DFT results

[PBE] MoFe2Al (Fm-3m) (remark: not the ground state): net magnetic moment μ = 0.2 μB/atom
[RPBE] Co1 Hf2 Ni3 Si4 (C222), +1.5% (001) biaxial strain: net magnetic moment μ = 0.1 μB/atom
[WC] Cd1 Fe1 Mn1 Pb1 (P4mm), pressurized to 1.5 GPa: net magnetic moment μ = 1.5 μB/atom
[PBEsol] MnCuB8 (C2/m), at 1.5 GPa: net magnetic moment μ = 0.0 μB/atom
[PBE] Heusler MnRh2Sn (Fm-3m): net magnetic moment μ = 1.2 μB/atom [measured: saturation moment per atom 0.775 μB (L2_1)]
[rSCAN] Br5 Co1 Cs3 (I4/mcm), antiferromagnetic order between adjacent (101) planes: net magnetic moment μ = 0.0 μB/atom
[LDA] Ag1 Al1 Co1 Ti1 (P4mm): net magnetic moment μ = 0.0 μB/atom
[PBEsol] Ce3 In1 (Pm-3m), +0.75% (110) biaxial strain: net magnetic moment μ = 0.6 μB/atom
[PW91] Li1 Mn1 (Pm-3m): net magnetic moment μ = 0.0 μB/atom
[PBE] Ag1 Al1 Co1 Cu1 (F-43m), pressurized to 10 GPa (remark: doubtful): net magnetic moment μ = 0.1 μB/atom
[PBE] Co2 Fe3 Ni1 (P4/mmm), under biaxial strain of +3% in the (001) plane, other dimensions fixed: net magnetic moment μ = 2.1 μB/atom
[r2SCAN] Fe4 Ni3 Pt1 (P4/mmm): net magnetic moment μ = 1.7 μB/atom
[PBE] F3 V1 (R-3c): net magnetic moment μ = 0.5 μB/atom
[PBEsol] CoNiIn (P3m1): net magnetic moment μ = 0.4 μB/atom
[LDA] FeF2 (P42/mnm), -1% uniaxial strain along [110] (remark: not the ground state): net magnetic moment μ = 1.3 μB/atom [measured: FeF2 (amorphous): saturation moment per atom 1.3 μB (film, approximate; saturated at high field, below 21 K, magnetization)]
[PBE0] MnO2 (P42nm): net magnetic moment μ = 0.0 μB/atom